First-principles data

| crystal | symmetry | method | result |
|---|---|---|---|
| TaNCl2 | P63/m | r2SCAN+rVV10 | magnetic moment 0.00 μB/atom |
| Na$_2$BiNbO$_6$ | P2$_1$/c, #14 | r²SCAN | volume 12.2 Å³/atom |